Computed values

When the nitrogen–aluminum complex (N_{O}–Al_{Si}) in alpha-quartz SiO₂ (space group P3₂21) (charge 0, spin 1, about C1 symmetry, nucleus: O with 1 Si at 1.59 Å and 1 Al at 1.70 Å, 2.71 Å from the atom with the most spin) is calculated with HSE06, the ¹⁷O hyperfine coupling (Axx + Ayy + Azz)/3 is -7.17 MHz, the ¹⁷O axial hyperfine parameter b with A∥ = a + 2b is -4.36 MHz, the ¹⁷O CQ is -3.44 MHz, the nuclear quadrupole coupling asymmetry η is 0.03, the atomic spin population (Voronoi partitioning) is 0.050 electrons and the l = 0 projected spin population in the atom's PAW sphere is 0.002 electrons.
We ran PBEsol (partly with r2SCAN force constants) + T-matrix and Boltzmann transport on mercury replacing gallium (Hg_{Ga}) in GaN (gallium nitride) (charge state -1, free-carrier scattering neglected, defect concentration 1 × 10²⁰ cm⁻³) (remark: the same calculation in r2SCAN missed its lab check on dopants that give free carriers; the defect's scattering is probably a little low; from a small supercell, whose images affect the defect strongly) and found that its κ_lat perpendicular to c at 300 K is 89.1 W/(m K) and its phonon thermal conductivity parallel to the c-axis at T = 300 K is 87.4 W/(m K).
We ran RPBE//rev-vdW-DF2 on an adlayer of CN on Al/Ni-terminated NiAl(110) (0.94 nm² cell) (remark: not checked against measurements; at best metastable in rev-vdW-DF2; lies above a mixture of thinner and denser layers in rev-vdW-DF2; may be far too high, as forms that rebuild the surface were set aside) and found that its mean energy of formation per adspecies at a surface density of 11.7 nm⁻², relative to CH₄(g), NH₃(g) and H₂(g) is 3.75 eV.
When the reaction Ru(dmbd)(CO)3 → C9H9O3Ru* + H* (dissociative adsorption; dmbd = 2,3-dimethylbutadiene) on clean Ru(0001) (surface cell area 1.01 nm²) is calculated with RPBE//r2SCAN+rVV10 (remark: r2SCAN+rVV10 missed its lab check on barriers; a lower path may exist), the Ea from the adsorbed state is 1.52 eV and the apparent barrier referenced to separated reactants is 0.81 eV.
When hydrogen replacing oxygen (H_{O}) in MgO (magnesium oxide) is calculated with DD-RSH-CAM (remark: the host's gap may be too wide; this method missed its lab check), the charge-state transition level (−1/+1) referenced to the VBM is 7.94 eV and the charge-state transition level (−1/+1) under the CBM is 0.59 eV.
When interstitial H in amorphous In-Ga-Zn oxide (In:Ga:Zn = 1:2:1) (171-atom sample no. 7) is calculated with DD-PBE0 + transition-state theory with r2SCAN prefactors (remark: a learned potential made the glass; the activation energy is too high, to judge by measurements), the lg(D / cm² s⁻¹) at 100 °C for q = +1 is -16.7, the lg(D / cm² s⁻¹) at 200 °C for q = +1 is -13.5, the lg(D / cm² s⁻¹) at 300 °C for q = +1 is -11.4 and the lg(D / cm² s⁻¹) at 400 °C for q = +1 is -10.0.
When substitutional Ga at the Ni site 4.0 Å below the Ni/Si-terminated NiSi(111) surface (axis convention b < a < c) is calculated with r2SCAN+rVV10 on rescaled rev-vdW-DF2 geometries (remark: the same calculation in rev-vdW-DF2 missed its lab check on pure metals), the Ga-for-Ni substitutional energy with μ(Ga) = E(GaH₃, gas) − (3/2)E(H₂, gas) and μ(Ni) = E(FM bulk Ni) per atom is 0.88 eV.
When the gas-phase reaction HfCpCl3 → HfCpCl2 + Cl is calculated with a collision-limit estimate on ωB97M(2)//PBE0-D3(BJ) with Lindemann falloff (remark: not checked against measurements), the log k upper limit (base 10, k in s⁻¹) at 300 °C and 100 Pa N₂ is -26.5.